| Crystal | Space group | Case | Theory | Remark | Calculated bandgap [eV] |
|---|---|---|---|---|---|
| (100) ScNi2P2 surface | I4/mmm, tetragonal | film 5.6 angstroms in thickness | hybrid DFT (HSE06) | - | 0.00 |
| (001) Ru4Ni3 surface | C2/m, monoclinic | film 7.6 angstroms in thickness | DFT (r2SCAN) | - | 0.00 |
| YSc3Al4 | Im-3m, cubic | - | MN15-L | - | 0.00 |
| SrTl3 | - | (111) film, about 8 Å thick, with Ba for the outermost Sr | HSEsol | - | 0.00 |
| LaIr2Al2 | - | (100) slab, thickness: approx. 8 Å, indexing: ordered cell, substitution: Cd for outermost Al | HISS | - | 0.00 |
| CaCu3Si3GeO12 | R-3 | - | DFT-LDA | - | 0.63 |
| YNi2Zn | Pmma | (001) surface, 19.6 Å film | r2SCAN+rVV10 | - | 0.00 |
| (010) fergusonite LuNbO4 surface | - | film 16.2 angstroms in thickness | DFT (r2SCAN) | - | 3.77 |
| (101) Au3AgCu2 surface | P4/mmm, tetragonal | film 10.9 angstroms in thickness | r2SCAN+SOC | - | 0.00 |
| TlF | Pbcm | sheet, 1 layer | HSE06@PBE | - | 4.45 |
| (010) CaMg5Ga2 surface | Immm, orthorhombic | film 12.6 angstroms in thickness | hybrid DFT (HSE06) | - | 0.00 |
| CoPt2Ni4 | C2/m | (110) surface, 10.0 Å film | hybrid DFT (HSE06) | - | 0.00 |
| Mg4AgIn5 | - | (110) slab, ~9 Å thick | DFT (PBEsol) | - | 0.00 |
| Ag3Al2GaS6 | P31m, trigonal | - | CAM-B3LYP | - | 5.16 |
| TiSnS4 | Imma | (110) surface, 5.0 Å film | hybrid DFT (HSE06) | - | 1.83 |
| ordered In0.8Al0.2P0.2Sb0.8 | Imm2, orthorhombic | - | r2SCAN-L | doubtful: the gap is so narrow that the bands may be crossed or inverted | 0.06 |